Calculated properties

elementary step CH₂CHCH* + * → CH₂CHC* + H* on Ru(0001) by r²SCAN+rVV10//rev-vdW-DF2 (remark: the same calculation in rev-vdW-DF2 missed its lab check) -> activation energy (Ea) relative to the adsorbed reactant state 0.23 eV
elementary step NH₂N* + * → NH₂* + N* on Mo(110) by RPBE//rev-vdW-DF2 -> activation energy (Ea) relative to the adsorbed reactant state 0.52 eV